TaRh2B4 (Immm), -0.75% uniaxial strain along [001] | DFT-r2SCAN (remark: without LO-TO splitting) | highest-frequency Γ mode without LO–TO splitting 760 1/cm